DFT (PBEsol) predicts that Mg4As2Se [P-6m2] (remark: doubtful) has a mean electronic relative permittivity of 7.729 and a long-wavelength refractive index (mean over directions) of 2.780.
DFT-LDA predicts that ZnSr2N2 [I4/mmm] (remark: doubtful) has a mean electronic relative permittivity of 6.420 and a long-wavelength refractive index (mean over directions) of 2.534.
r2SCAN meta-GGA gives zinc-blende ZnTe a mean electronic relative permittivity of 7.840. When it is measured, the electronic permittivity is 7.3 (optical dielectric constant).
DFT-LDA predicts that ordered MgS0.5Se0.5 [P-4m2] (+1% biaxial strain in the (001) plane) has a mean electronic relative permittivity of 4.473, a long-wavelength refractive index (mean over directions) of 2.115 and a birefringence (extraordinary less ordinary index) of 0.000.
DFT (PBEsol) predicts that LiBrF [I4/mmm] (remark: doubtful) has a mean electronic relative permittivity of 3.340 and a long-wavelength refractive index (mean over directions) of 1.827.
PBE+D3(BJ) gives rutile MgF2 a mean electronic relative permittivity of 2.010, a long-wavelength refractive index (mean over directions) of 1.418 and a birefringence (extraordinary less ordinary index) of 0.014. Measurements on MgF2 (P42/mnm) find an electronic permittivity of 1.91 (rutile), a refractive index of 1.35 (at 4300 nm, Irtran-1) and a size of the birefringence of 0.012 (single crystal, at 589.3 nm).
PBE+D3(BJ) gives MoSeTe [P63mc] (+0.5% biaxial strain in the (0001) plane) (remark: doubtful) a mean electronic relative permittivity of 16.56 and a long-wavelength refractive index (mean over directions) of 4.069.
DFT (PBEsol) predicts that ordered Ga0.25Al0.75P0.5As0.5 [Pm] (+1.6% uniaxial strain along [001]) (remark: doubtful) has a mean electronic relative permittivity of 9.694 and a long-wavelength refractive index (mean over directions) of 3.114.